hydroxylated monoclinic HfO2(-111), with 2.3 terminal OH and 2.3 bridging OH per nm², surface Hf atom (bonded to 6 O, and to N of the adsorbate; 1.5 Å below the adsorbate-free surface's top heavy atom) beside the adsorbed product of the step O-H* + O-Hf(C5H5)(NMe2)2* → (O)2Hf(C5H5)(NMe2)* + HNMe2 (earlier: HfCp(NMe2)3 binds at O-H and loses NMe2 as HNMe2), coverage 0.76 per nm² by r2SCAN ΔSCF on r2SCAN+rVV10 geometries (remark: its lab check passed, but had no case like this; its calibration, in a metal, may not carry over; the product may have lower forms; less sure for a transition metal in a compound) => core-level Hf 4f7/2 binding energy (from the vacuum level of the adsorbate-free surface, calibrated to one measured line) 21.25 eV